Computed values

LAK on r2SCAN geometries run on InGaZnO4 in a low-density amorphous state at 4.75 g/cm³, In atom (bonded to 6 O; 2.61 Å from the defect) at interstitial H (charge -1; as a hydroxyl; nearest metals In at 2.6 Å, Zn at 2.7 Å, In at 2.7 Å, Ga at 3.0 Å and Ga at 3.1 Å) (remark: such values missed their lab check, which had only other elements; a learned potential made the glass; metals trap two of the electrons, and in HSE06 such forms are almost never as stable as charge +1) finished: indium-115 quadrupolar coupling C_Q = 272 MHz